DFT results

Formula & Symmetry & Theory & Cobalt 3d density of states at the Fermi energy per eV per cobalt atom & Hydrogen 1s density of states at the Fermi energy per eV per hydrogen atom \\
\hline
CoRbH₃ & P6₃/mmc, hexagonal & r2SCAN & 0.11 & 0.032 \\